Calculated properties

| Formula | Symmetry | Case | Functional | Density of states within about 0.2 eV of the Fermi level [states/eV per atom] | Spin polarisation near the Fermi level [%] | Largest spin moment on one atom [μB] |
|---|---|---|---|---|---|---|
| Pd4Ni | I4/mmm | -1% uniaxial strain along [110] | r2SCAN-L | 1.266 | -46.38 | 0.948 |